an O vacancy with added N near the interface of amorphous Al2O3 on amorphous InGaZnO4, 1.6 Å into the amorphous InGaZnO4 from interface 2 by HISS (remark: one site in one model; includes a wider rearrangement of the stack; an unsure charge correction; the same calculation in HSE06 missed its lab check) → E<sub>t</sub> − E<sub>v</sub> (+4/+3), a-InGaZnO<sub>4</sub> 1.44 eV, E<sub>t</sub> − E<sub>v</sub> (+3/0), a-InGaZnO<sub>4</sub> 2.20 eV, E<sub>t</sub> − E<sub>v</sub> (+3/-1), a-InGaZnO<sub>4</sub> 2.22 eV
acid dissociation [Co(C<sub>3</sub>H<sub>4</sub>N<sub>2</sub>)(H<sub>2</sub>O)<sub>5</sub>]²⁺ ⇌ [Co(C<sub>3</sub>H<sub>4</sub>N<sub>2</sub>)(OH)(H<sub>2</sub>O)<sub>4</sub>]⁺ + H⁺ in water, ligand, in any protonation state: imidazole by r²SCAN-D4/SMD//B3LYP-D4 with no outer waters and a literature proton hydration energy (remark: the same calculation in ωB97M-V/SMD missed its lab check; the method's mean absolute error on like measurements is 4.0 log units) → −log K<sub>a</sub> at 25 °C 10.0
zinc-blende BAs, selenium replacing arsenic, charge +1 by r2SCAN → Se–B interatomic distance (4 closest B neighbours) 2.12 Å, stretching force constant between selenium and each of its 4 nearest boron atoms 4.5 eV/Å²
low-density non-crystalline InGaZnO<sub>4</sub> (mass density 5.53 g/cm³), Ga atom (neighbours O at 1.82, 1.84, 1.85 and 1.99 Å; nearest metal Zn at 3.13 Å; 2.27 Å from the defect) at an O vacancy (charge +2; the missing O was bonded to 1 Ga and 2 Zn; nearest metals Zn at 2.2 Å, Ga at 2.3 Å, Zn at 2.5 Å, Zn at 3.1 Å and Ga at 3.7 Å) by HSE06 ΔSCF on r²SCAN geometries (remark: not checked against measurements; a learned potential made the glass; without the cell's charged background, about 0.2 eV higher per unit of positive charge) → core-electron binding energy shift ΔCEBE of Ga 2p from the Ga mean in the defect-free film 0.09 eV
substrate-free HfO<sub>2</sub> film 12 cation layers thick, cut parallel to the (001) plane of the tetragonal P42/nmc crystal, indexed on a 3.6 × 3.6 × 5.2 Å cell, bare by r²SCAN+rVV10 (remark: this method missed its lab check) → (d_1,2 − d<sub>bulk</sub>)/d<sub>bulk</sub> for cation planes numbered from the surface (mean over both sides of the slab) 2.5 %, (d_2,3 − d<sub>bulk</sub>)/d<sub>bulk</sub> for cation planes numbered from the surface (mean over both sides of the slab) 0.7 %, (d_3,4 − d<sub>bulk</sub>)/d<sub>bulk</sub> for cation planes numbered from the surface (mean over both sides of the slab) 0.4 %, (d_4,5 − d<sub>bulk</sub>)/d<sub>bulk</sub> for cation planes numbered from the surface (mean over both sides of the slab) 0.2 %, (d_5,6 − d<sub>bulk</sub>)/d<sub>bulk</sub> for cation planes numbered from the surface (mean over both sides of the slab) 0.1 %, (d_6,7 − d<sub>bulk</sub>)/d<sub>bulk</sub> for cation planes numbered from the surface (mean over both sides of the slab) 0.1 %
amorphous SiO2 with 4.1 OH per nm², reaction benzaldehyde → C7H6O* (in which the surface's O-Si bond parts), 1.45 nm² cell by r²SCAN+rVV10 (remark: not checked against measurements; one patch of a glass that a learned potential made; the slab has a lower form) → ΔE, separated reactants → adsorbed products -1.39 eV
gas-phase reaction MnEt(CO)5 → MnEt(CO)4 + CO by r²SCAN-D4//PBE0-D3(BJ) (remark: this method missed its lab check) → reaction enthalpy for bond cleavage at 298 K 109.3 kJ mol⁻¹
unsupported 6-cation-layer ZrO<sub>2</sub> (-111) slab cleaved from the monoclinic P21/c phase, bare, doped with 1 Sr for Zr and 1 O vacancy per 44 Å² cell, dopants in the outermost cation layer by r²SCAN+rVV10 (remark: not checked against measurements; the k-mesh can miss a band edge) → vacuum level on the side nearer the dopants minus the valence band edge energy 5.60 eV, far-side ionization potential (IP) 6.85 eV, surface electron affinity on the side of the slab closer to the dopants 1.70 eV, electron affinity (EA) at the face farther from the dopants 2.95 eV, computed VBM–CBM gap (counting any surface states) 3.90 eV
reaction Ir(CH2CHCCH2)(Cp)* → Ir(Cp)* + CH2CHCCH2* on Ir(111) by r²SCAN+rVV10//rev-vdW-DF2 (remark: this method puts whole depositions too far uphill) → reaction energy for separately adsorbed reactants and products -0.36 eV
gas-phase ion-pair dissociation e⁻ + CoI<sub>2</sub> → CoI⁺ + I⁻ + e⁻ by PBE0-D3(BJ)//ωB97X-D3(BJ) (remark: not checked against measurements; an electronic state is unsure) → thermochemical threshold E<sub>th</sub>(0 K) 8.15 eV
gas-phase reaction Ni(vtms)(CO)3 → Ni(CO)3 + SiMe3(vinyl), vtms: vinyltrimethylsilane by a collision-limit estimate on ωB97M-V//PBE0-D3(BJ) (remark: not checked against measurements; unsure, as CCSD(T) disagrees; at the collision or kT/h limit) → log10 of an upper bound on the high-pressure rate constant in s⁻¹ at 400 °C 13.1
otherwise H-terminated Si(001)-2×1, band of the bend of GeH bonded to three Si (2 modes per cell) at the reacting site before the step I* + H* → HI(g) (at facing atoms of two dimer rows (Si-I and Ge-H)), 2.4 nm² cell by r²SCAN+rVV10 → intensity-weighted band centre (harmonic) 565 cm⁻¹, harmonic wavenumber after deuteration (H → D) 403 cm⁻¹
an O vacancy near the interface of amorphous Al2O3 on amorphous InGa3Zn2O8, 1.2 Å into the amorphous Al2O3 from interface 1, at a site bonded to 2 Al + 1 Ga by HSE06 (remark: one site in one model; one charge is only metastable; a nearby site is lower; a lower state of another sort isn't counted; includes a wider rearrangement of the stack; not converged with the cell's size; a lower structure may be missing; this method missed its lab check) → E<sub>t</sub> − E<sub>v</sub> (+2/+1), a-InGa<sub>3</sub>Zn<sub>2</sub>O<sub>8</sub> 3.53 eV, E<sub>C</sub> − E<sub>t</sub> (+2/+1, a-InGa<sub>3</sub>Zn<sub>2</sub>O<sub>8</sub>) -0.67 eV, E<sub>t</sub> − E<sub>v</sub> (+2/+1), a-Al<sub>2</sub>O<sub>3</sub> 3.25 eV, E<sub>C</sub> − E<sub>t</sub> (+2/+1, a-Al<sub>2</sub>O<sub>3</sub>) 2.19 eV, E<sub>t</sub> − E<sub>v</sub> (+2/0), a-InGa<sub>3</sub>Zn<sub>2</sub>O<sub>8</sub> 3.11 eV, E<sub>C</sub> − E<sub>t</sub> (+2/0, a-InGa<sub>3</sub>Zn<sub>2</sub>O<sub>8</sub>) -0.25 eV
amorphous In-Zn oxide (In:Zn = 1:1), Zn atom (bonded to 4 O; 3.79 Å from the defect) at an O vacancy holding two H (charge 0; as two H on metals; the missing O was bonded to 4 In; nearest metals In at 2.1 Å, In at 2.2 Å, In at 2.2 Å, In at 2.3 Å and Zn at 3.5 Å) by r2SCAN (remark: such values missed their lab check; a learned potential made the glass) → ⁶⁷Zn NQCC (C_Q) 16.9 MHz, EFG tensor asymmetry 0.31
bare TiN(100), reaction [C2H5O]* + HfCl4 → Cl* + [C2H5O]HfCl3 at a full inhibitor layer of ethanol (bound by EtOH → C2H5O* + ½ H2; 6.7 per nm²), less one molecule per cell,, 1.78 nm² cell, gas at 10 Pa by transition-state theory on optB88-vdW//r²SCAN+rVV10 (remark: not checked against measurements; from a constrained structure, not a true saddle; in the adsorbed product the ligand only bridges to the surface; the constraint may raise the top; the products lie above the transition state; with estimated vibrations) → log10 of the net rate per site in s⁻¹ at 150 °C, ignoring competing reactions 0.8, log10 of the net rate per site in s⁻¹ at 250 °C, ignoring competing reactions 0.7, log10 of the net rate per site in s⁻¹ at 350 °C, ignoring competing reactions 0.6
MoO<sub>2</sub>Cl<sub>2</sub> on C-type (bixbyite) Y<sub>2</sub>O<sub>3</sub>(111) after fluorination to 3.1 bridging F per square nanometre, coverage 0.52 per nm², intact by ωB97M-V//r²SCAN+rVV10 (remark: not checked against measurements; at best metastable, as a reacted form is lower in r2SCAN+rVV10) → adsorption energy (negative if bound) -2.50 eV
Cu2O(100) with 5.6 bridging OH per nm² (a model of copper's native oxide), reaction O-H* + MoCl5 → O-MoCl4* + HCl at a full inhibitor layer of (dimethylamino)trimethylsilane (bound by SiMe3(NMe2) + H* → SiC3H9* + C2H7N; 2.8 per nm²), less one molecule per cell,, 1.43 nm² cell by r²SCAN+rVV10 (remark: not checked against measurements) → TS energy relative to separated reactants -1.33 eV, activation energy from the adsorbed state 1.11 eV, shift of the transition-state energy by the inhibitor, inhibited less uninhibited surface, each at its best site 0.91 eV, ΔE, separated reactants → adsorbed products -1.68 eV, reaction energy from the separated reactants to the separated products -1.36 eV
clean Ru(0001), (cyclopentadienyl)trimethoxohafnium adsorbed on a full inhibitor layer of butanethiol (bound by BuSH → C4H9S* + ½ H2; 5.7 per nm²), less one molecule per cell,, 1.57 nm² cell by optB88-vdW//r²SCAN+rVV10 (remark: not checked against measurements) → energy of molecular adsorption, with negative values meaning bound -0.93 eV
a free-standing (110) film of 4 cation layers cut from rutile (P42/mnm) GeO2, 2×1 cell, with 1 H2O taken up on each face per 36 Å² cell by r²SCAN+rVV10 (remark: not checked against measurements; sensitive to the arrangement of H) → absolute difference in E<sub>vac</sub> between the top and bottom surfaces 0.00 eV, change in ionization potential relative to the bare film (from the bulk VBM, averaged over both surfaces) -1.17 eV
diamond (C), substitutional antimony dopant, neutral, 1 unpaired electron, 1e20 defects/cm³ by PBEsol (partly with r²SCAN force constants) + T-matrix and Boltzmann transport (remark: the same calculation in r2SCAN missed its lab check; leaves out scattering by the defect's spin or reorientation; rough, as its electronic state depends on the k-points; the force constants are rough; sensitive to a small gap between the defect's levels) → κ<sub>L</sub> (300 K, defect mass perturbation only) 526 W m⁻¹ K⁻¹, lattice thermal conductivity κ<sub>L</sub> at 300 K including only the force-constant perturbation of the defect 818 W m⁻¹ K⁻¹
non-crystalline In–Ga–Zn oxide with [In]:[Ga]:[Zn] = 3:1:1, O atom (of a hydroxyl; neighbours In at 2.20 Å (which has 5 O), In at 2.26 Å (5 O), In at 2.36 Å (4 O); H at 0.972 Å; 0.97 Å from the defect) at an O vacancy holding two H (charge +2; as one H on metal and a hydroxyl; the missing O was bonded to 2 In and 2 Zn; nearest metals In at 2.0 Å, Zn at 2.2 Å, In at 2.4 Å, Zn at 2.7 Å and Zn at 3.1 Å) by LAK on r²SCAN geometries (remark: such values missed their lab check; a learned potential made the glass) → oxygen-17 quadrupolar coupling C_Q -5.40 MHz, EFG tensor asymmetry 0.39
cubic CoSi (No. 198), free-standing (100) slab, 0.22 nm thick,, 4 atomic layers, both faces Co/Si-terminated and cut 0.87 Å above the next Co/Si layer by RPBE on rescaled r²SCAN geometries (remark: the relaxation wasn't fully converged; functionals differ widely on its moments) → electronic density of states at the Fermi energy, N(E<sub>F</sub>) 0.677 states/(eV atom)
Ta2N (P-31m), Cl trapped at a vacancy of Ta by RPBE on rescaled r²SCAN geometries (remark: not checked against measurements; the lowest interstitial has a host atom off its site, which may take a high barrier to reach) → base-10 logarithm of the number of vacancies per host atom needed to bind half of the chlorine atoms at 100 °C -62.1, base-10 logarithm of the number of vacancies per host atom needed to bind half of the chlorine atoms at 400 °C -34.8, base-10 logarithm of the number of vacancies per host atom needed to bind half of the chlorine atoms at 800 °C -22.1
amorphous TiSi2O6, one H2 molecule, at one cell's bottleneck, in a ring of 2 Ti, 4 Si and 6 O atoms, centred 1.94 Å from the nearest atom of the undisturbed glass, closest contact H to O 2.26 Å by transition-state theory on r²SCAN+rVV10 (remark: not checked against measurements; a learned potential made the glass; uncertain by an order of magnitude or more; a real film may be far more permeable) → log₁₀[P/(mol m⁻¹ s⁻¹ Pa⁻¹)] (that cell, dilute gas, 25 °C) -20.1, log₁₀[P/(mol m⁻¹ s⁻¹ Pa⁻¹)] (that cell, dilute gas, 200 °C) -17.5, log₁₀[P/(mol m⁻¹ s⁻¹ Pa⁻¹)] (that cell, dilute gas, 400 °C) -16.1, log₁₀[P/(mol m⁻¹ s⁻¹ Pa⁻¹)] (that cell, dilute gas, 900 °C) -14.7